Simulation summary

HSE06-D3(BJ) on r²SCAN+rVV10 geometries run on single H2 molecule + free-standing monolayer 1H-MoSe2 with one V_Se in the top plane (remark: r2SCAN+rVV10 missed its lab check on the few such cases measured; the molecule can also react with the sheet) finished: E_ads,phys (upper side, < 0 if bound) = -0.119 eV
r²SCAN on r²SCAN+rVV10 geometries run on freestanding (100)-oriented HfO2 thin film 6 cation layers thick, cut from the ferroelectric orthorhombic Pca2_1 phase, polar axis c, with 2 HCl taken up on each face per 25 Å² cell (remark: not checked against measurements; the bare film is only metastable) finished: [E(slab + n HCl) − E(bare slab) − n E(HCl)]/n = -1.313 eV
rev-vdW-DF2 run on Ni(Me-amd)2 adsorbed on Ni/Si-terminated NiSi(010) (axes b < a < c), Me-amd: N,N'-dimethylacetamidinate (remark: the surface itself rearranges; some starts fell apart, so it may be short-lived) finished: longest C-C bond length in the adsorbate = 1.51 Å
DFT-r2SCAN run on TaN (Fm-3m), free-standing 1.91 nm thick (111) film, 15 atomic layers, both faces Ta-terminated, 300 K, current along [10-1] (remark: not checked against measurements) finished: ballistic conductance per width G/W at -0.2 eV relative to the Fermi level = 21.1 G₀/nm, ballistic conductance per width G/W at -0.1 eV relative to the Fermi level = 22.3 G₀/nm, ballistic conductance per width G/W at +0.1 eV relative to the Fermi level = 24.3 G₀/nm, ballistic conductance per width G/W at +0.2 eV relative to the Fermi level = 24.7 G₀/nm
r²SCAN+rVV10 run on Si0.5Ge0.5(100)-(2×1), with one H on each dimer atom, etch step (*Si)Ge(OH)3 + H2O(g) + H2O(g) → *SiH + Ge(OH)4(g) + H2O(g) (H2O breaking the last Ge-Si back bond, with a second H2O as the proton's relay; once the site has reacted with 2 H2O), at the Ge that starts bonded to O at 1.78, O at 1.79, O at 1.80 and Si at 2.39 Å, whose 2.39 Å bond breaks, 1.22 nm² cell (remark: its k-points omit Γ, so the gap may be too wide; one random arrangement of the alloy) finished: E_HOMO − E_vac of the slab before reaction = -5.00 eV, lowest unoccupied level of the slab relative to the vacuum level before reaction = -3.21 eV
DFT-HSE06 run on ZrHfO4 (Pc, no. 7), tantalum atom occupying a hafnium lattice site paired with a silicon atom occupying a hafnium lattice site, polar orthorhombic phase, Hf and Zr in alternate (001) planes, charge 0, spin 1/2, about C1 symmetry, nucleus: O with 1 Ta at 2.10 Å, 2 Zr at 2.15 to 2.20 Å and 1 Hf at 2.26 Å, 2.1 Å from the atom with the most spin (remark: this charge is never the stable one) finished: ¹⁷O HFC principal value A_ii (lowest in magnitude) = 4.60 MHz, ¹⁷O A-tensor eigenvalue of intermediate magnitude = 5.62 MHz, oxygen-17 hyperfine interaction tensor eigenvalue farthest from zero = -6.41 MHz, core-polarization contribution to the ¹⁷O isotropic hyperfine coupling constant = 1.49 MHz
DFT-HSE06 run on alpha-Al2O3 (R-3c, no. 167), osmium atom occupying an aluminum lattice site, charge +2, spin 3/2, about C3 symmetry, nucleus: Os with 6 O at 1.91 to 1.96 Å, part of the defect and with the most spin (remark: transition-metal guests' couplings missed their lab check; the orbital term is left out, and may be large; the isotropic part lacks core polarization; in a test radical the isotropic part was over 25% off the all-electron value) finished: ¹⁸⁹Os anisotropic hyperfine parameter b (A_∥ = a + 2b) = 0.82 MHz
DFT-r2SCAN run on wurtzite AlN (P63mc, no. 186), nitrogen interstitial paired with a nitrogen interstitial, charge +2, Cs symmetry, local vibrational mode: the 4th highest of 4, mostly of atoms other than the defect's N and N, in a phonon gap finished: normalised kinetic energy distribution (KED) weight in the mode for a neighbouring N atom 1.34 Å away from the defect's N = 0.21, fraction of the mode's kinetic energy on a nearby N atom = 0.18, modal KE fraction (Al neighbour, 1.82 Å from defect N) = 0.05, normalised kinetic energy distribution (KED) weight in the mode for a neighbouring N atom 1.37 Å away from the defect's N = 0.03